Calculated properties

[DD-PBE0 on HSE06 geometries] 4H-silicon carbide, complex of a Sc substitutional on Si and a Ti substitutional on Si, 4H polytype, charge 0, spin 1/2, on the quasi-cubic site of Si and the quasi-cubic site of Si, about C1 symmetry, nucleus: C with 3 Si at 1.86 to 1.88 Å and 1 Sc at 2.17 Å, with the most spin: isotropic ¹³C hyperfine coupling constant = 51.6 MHz, dipolar ¹³C hyperfine coupling constant T (A∥ = a_iso + 2T) = 49.3 MHz, net unpaired spin inside the atomic Voronoi polyhedron = 0.516 electrons
[DD-PBE0 on HSE06 geometries] cubic diamond (carbon), Ni on a lattice site, charge -2, spin 1, about C3v symmetry, nucleus: C with 4 C at 1.54 to 1.55 Å, 2.96 Å from the atom with the most spin, mean of 3 alike: isotropic ¹³C hyperfine coupling constant = 3.37 MHz, dipolar ¹³C hyperfine coupling constant T (A∥ = a_iso + 2T) = 0.47 MHz, net unpaired spin inside the atomic Voronoi polyhedron = 0.009 electrons